| Compound | Symmetry | System | Method | Remark | Result |
|---|---|---|---|---|---|
| NiRh2Ga3 | P4/mmm | - | PET-OMat-S (machine-learned potential) | - | incompressibility 162 GPa |
| Cu2InGaS4 | I-4 | +0.75% uniaxial strain along [110] | r²SCAN | - | lowest q = 0 optical phonon frequency ν_opt (minus sign if imaginary) 75.29 1/cm |
| cubic SnLiCo₂ | #225 | - | HSE12s | doubtful: a missing or small moment may come from starting with too little spin, or none | cell volume per atom 12.4 Å³/atom |
| triclinic As₃P | #2 | - | r2SCAN+D3(BJ) | - | lowest q = 0 optical phonon frequency ν_opt (minus sign if imaginary) 71.96 1/cm |
| rhombohedral ZrBi₂ZnO₆ | #146 | - | GGA-PBEsol | - | heat of formation -1.91 eV per atom |
| trigonal TiV₂S₅Te | #156 | - | rVV10 | without LO-TO splitting | highest phonon wavenumber at q = 0 (without LO–TO splitting) 382 1/cm |
| tetragonal PbSrP | #129 | at 1.5 gigapascals | HSE | - | calculated energy band gap 0.00 eV |
| triclinic VRbOBr₃Cl | #1 | - | HSE | - | calculated lowest direct bandgap 2.129 eV |
| tetragonal AlPS₄ | #82 | - | r²SCAN | - | unit cell dimension a 5.590 Å; lattice constant c 8.710 Å; density ρ 2.272 g/cm³; ⟨dNN⟩ 2.085 Å; shortest P–neighbor distance in the first coordination shell 2.048 Å; longest center-to-vertex distance in the P coordination polyhedron 2.048 Å |
| hexagonal HfTe | #187 | - | GGA-PBEsol | - | heat of formation -0.75 eV per atom |
| tetragonal InAu₂Y₃ | #123 | -1% isotropic strain within the (100) plane | GGA-PBEsol | without LO-TO splitting | highest phonon wavenumber at q = 0 (without LO–TO splitting) 170 1/cm |
| tetragonal GeNi₃Si₂ | #99 | - | mBEEF | - | average DOS within approximately ±0.2 eV of the Fermi level 0.532 states/eV per atom |
| W2Al3 | P4/m | - | GGA-PBEsol | - | cell volume per atom 15.0 Å³/atom |
| trigonal InSrGeH | #156 | - | r²SCAN | - | cell volume per atom 21.9 Å³/atom |
| BaSnF6 | Fm-3m | +1.6% biaxial strain in the (001) plane | r²SCAN | - | strain energy Es 4.155 meV/atom; avg. in-plane stress (+ = tension) 1.655 GPa |
| Cd2ScGe | P4/mmm | on the lattice of Mg2ScGe | GGA-PBEsol | - | electron-phonon resistivity at 300 K 10.5 μΩ-cm |
| Lu2Hf2O7 | C2/m | - | DD-r2SCANH | - | calculated lowest direct bandgap 7.311 eV |
| tetragonal Ag₂BeI₄ | #121 | - | GGA-PBEsol | - | calculated lowest direct bandgap 2.373 eV |
| trigonal IrCuK₂H₆ | #164 | - | r²SCAN | without LO-TO splitting | highest phonon wavenumber at q = 0 (without LO–TO splitting) 1971 1/cm |
| hexagonal MoTiW₂Te₈ | #187 | under uniaxial strain of +0.75% in the [11-20] direction | r2SCAN+rVV10 | - | lowest q = 0 optical phonon frequency ν_opt (minus sign if imaginary) 13.94 1/cm |
| tetragonal Al₃Rh₂Ti | #123 | -0.75% isotropic strain within the (001) plane | HSE | - | calculated energy band gap 0.00 eV |
| monoclinic La₂Ba₂O₂Se₂S | #12 | - | HSE | - | calculated energy band gap 2.76 eV |
| tetragonal Al₂CuSe₄ | #121 | - | PET-OMAD-S (machine-learned potential) | - | elastic tensor component C44 18.23 GPa; VRH Poisson's ratio 0.339; longitudinal sound velocity vl (polycrystalline) 3.628 km s⁻¹; polycrystalline shear wave velocity 1.792 km s⁻¹; Debye temperature derived from elastic moduli 212.2 K |
| tetragonal In₂Mg₂Br₅Cl | #139 | - | GAM | - | Debye temperature derived from elastic moduli 191.5 K |
| trigonal Ba₃OSe₂ | #164 | using the Ba₃OS₂ cell parameters | r2SCAN0 | - | calculated energy band gap 3.50 eV |
| monoclinic SnPbO₃ | #12 | - | r2SCAN+rVV10 | - | lowest q = 0 optical phonon frequency ν_opt (minus sign if imaginary) 55.83 1/cm |
| tetragonal InLiMg₂S₄ | #121 | - | r²SCAN | - | hole conductivity effective mass (directional harmonic mean) 0.693 m_0 |
| rhombohedral InY₂O | #166 | - | HSE | - | average DOS within approximately ±0.2 eV of the Fermi level 0.334 states/eV per atom; average electron speed at the Fermi level 5.657 10⁵ m/s |
| orthorhombic WHfO₄ | #65 | - | MS2 | doubtful: it includes the strain energy of another functional's geometry | heat of formation -2.59 eV per atom |
| monoclinic Ta₂MnO₆ | #12 | - | GGA-PBEsol | - | lowest q = 0 optical phonon frequency ν_opt (minus sign if imaginary) -82.60 1/cm |
| monoclinic AlGaS₂Se | #8 | +1% biaxial (100) strain at constant perpendicular cell length | SG4 | - | static relative permittivity 9.4 |
| Sc3Y2Al2N7 | R-3m | - | optB88-vdW | doubtful: it includes the strain energy of another functional's geometry | heat of formation -1.79 eV per atom |